Relaxed structures from a DFT study of S on Se's site beside a vacancy of Se in the same plane in free-standing monolayer 2H-WSe2

They can include metastable forms and reference structures, such as a clean host or a free molecule. Learned potentials proposed many of the starting structures, and made any amorphous part.

A slab (SSe70W36), relaxed in rev-vdW-DF2:
107
Lattice="19.8263 0 0 -9.9132 17.1701 0 0 0 19" pbc="T T F"
Se -1.656 4.772 7.679
Se -0.025 1.907 7.796
Se 3.308 1.91 7.89
Se 6.609 1.915 7.934
Se 9.914 1.915 7.94
Se 13.22 1.912 7.912
Se 16.545 1.911 7.851
Se 1.633 4.797 7.854
Se 4.949 4.78 7.931
Se 11.567 4.779 7.935
Se 14.884 4.795 7.87
Se -3.318 7.609 7.869
Se 0.011 7.612 7.865
Se 3.308 7.633 7.93
Se 13.21 7.635 7.929
Se -4.962 10.488 7.929
Se -1.652 10.497 7.908
Se 1.657 10.489 7.932
Se -6.613 13.352 7.941
Se -3.306 13.355 7.933
Se 0.004 13.356 7.936
Se 3.309 13.354 7.949
Se 9.91 13.351 7.946
Se -8.266 16.213 7.909
Se -4.954 16.215 7.925
Se -1.65 16.22 7.937
Se 1.656 16.218 7.938
Se 4.962 16.217 7.926
Se 8.257 16.209 7.908
Se 8.259 4.778 7.952
Se 6.607 7.634 7.958
Se 9.909 7.634 7.957
Se 4.958 10.493 7.956
Se 8.258 10.493 7.961
Se 11.561 10.493 7.952
Se 6.608 13.353 7.951
W -1.628 2.976 9.448
W 1.593 2.871 9.514
W 14.918 2.886 9.546
W -3.182 5.656 9.479
W -0.124 5.654 9.47
W -1.653 8.546 9.546
W -0.014 0.05 9.556
W 3.29 0.013 9.585
W 6.603 0.005 9.611
W 9.917 0.005 9.617
W 13.233 0.014 9.605
W 16.542 0.033 9.579
W 4.934 2.867 9.599
W 8.259 2.865 9.623
W 11.582 2.87 9.609
W 3.263 5.716 9.593
W 6.594 5.721 9.63
W 9.921 5.723 9.631
W 13.248 5.725 9.596
W -4.943 8.562 9.594
W 1.635 8.56 9.594
W 4.945 8.58 9.631
W 8.258 8.585 9.642
W 11.572 8.583 9.629
W -6.604 11.443 9.624
W -3.302 11.434 9.603
W -0.003 11.434 9.605
W 3.297 11.441 9.629
W 6.607 11.45 9.64
W 9.913 11.451 9.636
W -8.267 14.324 9.615
W -4.96 14.311 9.613
W -1.653 14.308 9.614
W 1.654 14.311 9.621
W 4.962 14.322 9.625
W 8.263 14.325 9.619
S -0.059 2.001 11.013
Se 3.23 1.936 11.243
Se 16.623 2.025 11.206
Se 1.5 4.745 11.206
Se 15.003 4.774 11.218
Se -3.243 7.522 11.217
Se -0.062 7.515 11.214
Se 6.585 1.914 11.29
Se 9.927 1.916 11.295
Se 13.276 1.939 11.262
Se 4.907 4.764 11.288
Se 8.257 4.768 11.307
Se 11.605 4.77 11.293
Se 3.268 7.608 11.29
Se 6.595 7.625 11.316
Se 9.922 7.628 11.316
Se 13.247 7.617 11.291
Se -1.653 10.44 11.262
Se -4.938 10.464 11.288
Se 1.63 10.46 11.29
Se 4.945 10.489 11.314
Se 8.261 10.498 11.321
Se 11.575 10.493 11.311
Se -3.305 13.344 11.289
Se -0.003 13.343 11.292
Se -6.612 13.364 11.297
Se 3.305 13.36 11.304
Se 6.613 13.375 11.309
Se 9.914 13.376 11.305
Se -4.977 16.232 11.282
Se -1.655 16.22 11.294
Se 1.667 16.23 11.293
Se -8.291 16.269 11.266
Se 4.986 16.259 11.284
Se 8.277 16.272 11.269

A slab (SSe70W36, charge -1, net moment 1 μB), relaxed in rev-vdW-DF2:
107
Lattice="19.8263 0 0 -9.9132 17.1701 0 0 0 19" pbc="T T F"
Se -1.667 4.754 7.678
Se 0.009 1.877 7.762
Se 16.529 1.895 7.832
Se 3.315 1.911 7.887
Se 6.613 1.917 7.939
Se 9.917 1.917 7.946
Se 13.226 1.918 7.917
Se 1.608 4.798 7.879
Se 4.94 4.777 7.939
Se 11.571 4.776 7.939
Se 14.895 4.798 7.881
Se -3.32 7.639 7.852
Se 0.003 7.613 7.875
Se 3.296 7.625 7.943
Se 13.212 7.634 7.931
Se -4.962 10.494 7.927
Se -1.65 10.513 7.902
Se 1.653 10.485 7.937
Se 9.911 13.344 7.942
Se -6.61 13.35 7.938
Se -3.303 13.362 7.931
Se 0.007 13.363 7.938
Se -8.255 16.202 7.899
Se -4.948 16.217 7.923
Se -1.646 16.225 7.939
Se 1.657 16.222 7.94
Se 4.956 16.211 7.922
Se 8.257 16.198 7.895
Se 8.257 4.777 7.962
Se 6.6 7.628 7.968
Se 9.908 7.63 7.965
Se 4.951 10.485 7.964
Se 8.255 10.485 7.966
Se 11.561 10.489 7.953
Se 3.306 13.35 7.952
Se 6.604 13.345 7.951
W -1.589 2.913 9.407
W -0.005 0.038 9.538
W 1.592 2.846 9.51
W 14.929 2.88 9.546
W -3.149 5.731 9.474
W -0.189 5.674 9.497
W -1.662 8.573 9.544
W 3.295 0.01 9.58
W 6.606 0.005 9.613
W 9.92 0.007 9.622
W 13.234 0.014 9.606
W 16.542 0.025 9.565
W 4.936 2.863 9.604
W 8.261 2.863 9.63
W 11.585 2.869 9.615
W 3.255 5.709 9.601
W 6.588 5.715 9.639
W 9.924 5.718 9.638
W 13.249 5.725 9.596
W -4.938 8.571 9.591
W 1.623 8.56 9.602
W 4.937 8.575 9.64
W 8.256 8.58 9.648
W 11.574 8.583 9.632
W -6.603 11.444 9.622
W -3.301 11.444 9.6
W -0.005 11.443 9.606
W 3.292 11.44 9.634
W 6.603 11.445 9.642
W 9.913 11.447 9.636
W -8.264 14.318 9.609
W -4.957 14.314 9.611
W -1.651 14.312 9.615
W 1.655 14.315 9.624
W 4.96 14.32 9.624
W 8.264 14.317 9.612
S -0.05 1.976 11.013
Se 3.23 1.93 11.242
Se 16.65 2.017 11.187
Se 1.469 4.737 11.2
Se 15.033 4.793 11.2
Se -0.086 7.532 11.233
Se -3.237 7.555 11.237
Se 6.587 1.912 11.295
Se 9.931 1.916 11.301
Se 13.287 1.942 11.262
Se 4.899 4.757 11.297
Se 8.257 4.766 11.314
Se 11.614 4.769 11.299
Se 3.254 7.6 11.297
Se 6.591 7.621 11.322
Se 9.924 7.626 11.319
Se 13.254 7.617 11.288
Se -4.937 10.47 11.285
Se -1.656 10.457 11.263
Se 1.623 10.463 11.295
Se 4.941 10.487 11.319
Se 8.26 10.495 11.322
Se 11.577 10.493 11.311
Se -3.306 13.35 11.288
Se -0.002 13.349 11.294
Se -6.61 13.365 11.293
Se 3.305 13.361 11.305
Se 6.614 13.374 11.306
Se 9.915 13.374 11.3
Se -4.977 16.232 11.281
Se -1.654 16.221 11.296
Se 1.671 16.233 11.297
Se -8.29 16.264 11.257
Se 4.992 16.26 11.28
Se 8.28 16.268 11.253
